Computed values

Task: estimate the r2SCAN with HSE06 band edges result for O vacancy in Sr3ZnPdO6 (space group R-3c).
Answer: double acceptor level (2−/−) above Ev 3.15 eV and double acceptor level (2−/−) below Ec 0.68 eV

Task: estimate the DFT (r2SCAN) result for VFeSb (space group P3̄m1, No. 164).
Answer: enthalpy of formation 0.05 eV/atom